crystal; symmetry; functional; enthalpy of mixing ΔH_mix from the P2/m end members Cs2LaBiSe4 and K2LaBiSe4 [meV/atom]
monoclinic CsKLaBiSe4; P2/m; WC; 19.06